BeZr [C2/m] by PBE => average distance from Be to its 12 nearest neighbors 2.881 Å, average distance from Zr to its 12 nearest neighbors 2.930 Å